DFT results

palladium platinum fluoride PdPtF6 in R-3 / r2SCAN meta-GGA / electron density of states mass: 5.0 m_e / effective density of conduction states at 300 K: 2.8e+20 per cm³ / distance to the next conduction band of its spin: 0.09 eV / distance to the conduction bottom of the other spin: 0.90 eV / hole mass: 3.5 m_e / hole density of states mass: 4.2 m_e
BaYCuTeS2 in Cmcm / r²SCAN+rVV10 / electron density of states mass: 0.90 m_e / effective density of conduction states at 300 K: 2.2e+19 per cm³ / distance to the next conduction band: 0.39 eV / hole mass: 0.56 m_e / hole density of states mass: 0.99 m_e / effective density of valence states at 300 K: 2.5e+19 per cm³
mercury beryllium sulfide HgBeS2 in Cm / r2SCAN meta-GGA / electron density of states mass: 0.23 m_e / effective density of conduction states at 300 K: 2.9e+18 per cm³ / distance to the next conduction band: 0.72 eV / hole mass: 0.61 m_e / hole density of states mass: 1.2 m_e / effective density of valence states at 300 K: 3.3e+19 per cm³
C10H10CdCl2N2S2 in C2/c / r²SCAN+rVV10 / electron density of states mass: 3.9 m_e / effective density of conduction states at 300 K: 2e+20 per cm³ / distance to the next conduction band: 0.00 eV / hole mass: 5.6 m_e / hole density of states mass: 7.9 m_e / effective density of valence states at 300 K: 5.6e+20 per cm³
Sr4GeS5 in I4 / r²SCAN+rVV10 / electron density of states mass: 0.62 m_e / effective density of conduction states at 300 K: 1.2e+19 per cm³ / distance to the next conduction band: 0.45 eV / hole mass: 2.0 m_e / hole density of states mass: 6.1 m_e / effective density of valence states at 300 K: 3.8e+20 per cm³
potassium copper thorium sulfide K3Cu3Th2S7 in Cmcm / r2SCAN meta-GGA / electron density of states mass: 1.7 m_e / effective density of conduction states at 300 K: 5.6e+19 per cm³ / distance to the next conduction band: 0.00 eV / hole mass: 1.7 m_e / hole density of states mass: 4.6 m_e / effective density of valence states at 300 K: 2.5e+20 per cm³
Ca6InN5 in P63/mcm / r2SCAN meta-GGA / electron density of states mass: 0.39 m_e / effective density of conduction states at 300 K: 6e+18 per cm³ / distance to the next conduction band: 0.96 eV / hole mass: 5.2 m_e / hole density of states mass: 6.6 m_e / effective density of valence states at 300 K: 4.2e+20 per cm³
Au3AsS3 in R3c / r2SCAN meta-GGA / electron density of states mass: 0.68 m_e / effective density of conduction states at 300 K: 1.4e+19 per cm³ / distance to the next conduction band: 0.47 eV / hole mass: 1.4 m_e / hole density of states mass: 1.2 m_e / effective density of valence states at 300 K: 3.5e+19 per cm³
barium copper iron fluoride Ba7CuFe6F34 in C2/m / r²SCAN+U / electron density of states mass: 13 m_e / effective density of conduction states at 300 K: 1.2e+21 per cm³ / distance to the next conduction band of its spin: 0.63 eV / distance to the conduction bottom of the other spin: 0.75 eV / hole density of states mass: 13 m_e / effective density of valence states at 300 K: 1.2e+21 per cm³
BiSb3S6 in P21/m / r²SCAN+rVV10 / electron density of states mass: 0.64 m_e / effective density of conduction states at 300 K: 1.3e+19 per cm³ / distance to the next conduction band: 0.48 eV / hole mass: 1.9 m_e / hole density of states mass: 2.5 m_e / effective density of valence states at 300 K: 1e+20 per cm³
C6H10O2S in Pnma / r²SCAN+rVV10 / electron density of states mass: 2.9 m_e / effective density of conduction states at 300 K: 1.3e+20 per cm³ / distance to the next conduction band: 0.16 eV / hole mass: 7.2 m_e / hole density of states mass: 9.4 m_e / effective density of valence states at 300 K: 7.2e+20 per cm³
Ca3B2N4 in Cmce / r2SCAN meta-GGA / electron density of states mass: 0.47 m_e / effective density of conduction states at 300 K: 8.2e+18 per cm³ / distance to the next conduction band: 0.13 eV / hole mass: 1.4 m_e / hole density of states mass: 2.2 m_e / effective density of valence states at 300 K: 8.3e+19 per cm³
K4CrO4(NO3)2 in P21/c / r2SCAN meta-GGA / electron density of states mass: 20 m_e / effective density of conduction states at 300 K: 2.3e+21 per cm³ / distance to the next conduction band: 0.00 eV / hole mass: 12 m_e / hole density of states mass: 8.6 m_e / effective density of valence states at 300 K: 6.3e+20 per cm³
cesium cerium bromide CsCe2Br6 in P-31m / r²SCAN+U / electron density of states mass: 5.9 m_e / effective density of conduction states at 300 K: 3.6e+20 per cm³ / distance to the next conduction band of its spin: 0.36 eV / distance to the conduction bottom of the other spin: 0.71 eV / hole density of states mass: 15 m_e / effective density of valence states at 300 K: 1.4e+21 per cm³
strontium magnesium bismuth hydride SrMgBiH in P4/nmm / r2SCAN meta-GGA / electron density of states mass: 0.56 m_e / effective density of conduction states at 300 K: 1e+19 per cm³ / distance to the next conduction band: 0.00 eV / hole mass: 0.39 m_e / hole density of states mass: 0.54 m_e / effective density of valence states at 300 K: 1e+19 per cm³
NiPt(NH3)4(C2O4)2·4H2O in I222 / r²SCAN+U+rVV10 / electron density of states mass: 13 m_e / effective density of conduction states at 300 K: 1.2e+21 per cm³ / distance to the next conduction band of its spin: 0.06 eV / distance to the conduction bottom of the other spin: 0.00 eV / hole mass: 7.1 m_e / hole density of states mass: 7.6 m_e
cesium rubidium platinum fluoride CsRbPtF6 in P-31c / r2SCAN meta-GGA / electron density of states mass: 20 m_e / effective density of conduction states at 300 K: 2.3e+21 per cm³ / distance to the next conduction band: 0.00 eV / hole mass: 32 m_e / hole density of states mass: 24 m_e / effective density of valence states at 300 K: 2.9e+21 per cm³
CsTl2PBr6 in R3m / r²SCAN+rVV10 / electron density of states mass: 0.82 m_e / effective density of conduction states at 300 K: 1.9e+19 per cm³ / distance to the next conduction band: 0.30 eV / hole mass: 1.4 m_e / hole density of states mass: 4.0 m_e / effective density of valence states at 300 K: 2e+20 per cm³
A-type Nd2O3 / r2SCAN meta-GGA / electron density of states mass: 1.3 m_e / effective density of conduction states at 300 K: 3.5e+19 per cm³ / distance to the next conduction band: 1.49 eV / hole mass: 1.9 m_e / hole density of states mass: 2.2 m_e / effective density of valence states at 300 K: 8e+19 per cm³
dysprosium titanium oxide Dy2TiO5 in Pnma / r2SCAN meta-GGA / electron density of states mass: 5.0 m_e / effective density of conduction states at 300 K: 2.8e+20 per cm³ / distance to the next conduction band: 0.00 eV / hole mass: 2.1 m_e / hole density of states mass: 6.7 m_e / effective density of valence states at 300 K: 4.4e+20 per cm³
Cs3MnF6 in I4/mmm / r²SCAN+U / electron density of states mass: 4.6 m_e / effective density of conduction states at 300 K: 2.5e+20 per cm³ / distance to the next conduction band of its spin: 2.92 eV / distance to the conduction bottom of the other spin: 2.01 eV / hole mass: 2.8 m_e / hole density of states mass: 5.9 m_e
rubidium potassium thallium bromide RbK2TlBr4 in P2/m / r²SCAN+rVV10 / electron density of states mass: 0.69 m_e / effective density of conduction states at 300 K: 1.4e+19 per cm³ / distance to the next conduction band: 0.75 eV / hole mass: 3.2 m_e / hole density of states mass: 4.4 m_e / effective density of valence states at 300 K: 2.4e+20 per cm³
potassium manganese tin bromide K3Mn2SnBr9 in P-3m1 / r²SCAN+U+rVV10 / electron density of states mass: 0.34 m_e / effective density of conduction states at 300 K: 5e+18 per cm³ / distance to the next conduction band of its spin: 0.66 eV / hole mass: 1.3 m_e / hole density of states mass: 2.1 m_e / effective density of valence states at 300 K: 7.7e+19 per cm³
sodium titanium sulfide Na4TiS4 in P-421c / r2SCAN meta-GGA / electron density of states mass: 2.8 m_e / effective density of conduction states at 300 K: 1.2e+20 per cm³ / distance to the next conduction band: 0.06 eV / hole mass: 2.1 m_e / hole density of states mass: 3.9 m_e / effective density of valence states at 300 K: 1.9e+20 per cm³